Simulation summary

[r2SCAN] Hg3Zn3Se4Te2 [Cm], neutral Zn interstitial, 36-atom cell, from the pure elements: formation energy = 0.46 eV
[HSE06] AgAl₃As₂Se₂ [P4̄m2]: ΔH_f = -0.68 eV atom⁻¹
[r2SCAN] YPd5Te [P4/mmm], Gd substituting for Y, 1 in 4: substitutional energy = 0.23 eV
[r2SCAN] Nb₆C₃N [R3], neutral carbon vacancy (site 2 of 3), 40 atoms per supercell, pure elements as reference: formation energy = 1.57 eV
[HISS] AuGaS₂ (010) surface [Cc], 4.2 Å thick: calculated lowest direct band-gap energy E_dir = 3.020 eV
[r2SCAN] ScPd₅Al₄ [P4/mmm], substitutional tungsten impurity at the scandium site, on 1 of 4 sublattice sites: unit-cell parameter a = 3.016 Å, cell parameter along the c axis = 16.19 Å, average distance from the dopant site to its 14 nearest neighbors = 2.988 Å, relative change in volume per atom = -1.057 %
[r2SCAN] MgZn2-type YRu₂ (101̄0) surface, 13.5 Å thick: surface energy σ = 1.98 J m-2
[N12] Tl₂HgSe₂ [Pbam]: VRH shear modulus G = 3.68 GPa, Hill-averaged Young's modulus = 9.98 GPa, polycrystalline Poisson's ratio ν (Hill average) = 0.356, longitudinal acoustic velocity (polycrystalline average) = 1.443 km s⁻¹, polycrystalline transverse sound velocity = 0.681 km s⁻¹, Debye characteristic temperature from elastic data = 71.80 K
[PBEsol+DMFT] Co7Ge2Si2 [P3m1]: long-time d-shell moment in the paramagnet (maximum over sites) = 0.505 Bohr magnetons, largest unscreened (instantaneous) d-shell local moment = 1.489 Bohr magnetons
[TASK] Sc₆Sb₃AsSe₂ (010) surface [C2/m], 11.8 Å thick: E_vac − E_F = 3.16 eV
[PET-OMat-S (machine-learned potential)] Ti₂TaNbC₃ [R3m]: ΔH_f = -0.71 eV atom⁻¹
[OFR2] Rh₂Sb [Pnma], neutral rhodium vacancy (site 2 of 2), supercell size: 24 atoms: DOS near E_F (about ±0.4 eV) = 0.636 states/eV per atom